PET-OMat-S (machine-learned potential) gives hexagonal Mg₃RuPd₂Ge₃ (P-62m) a bulk modulus B0 of 100 GPa.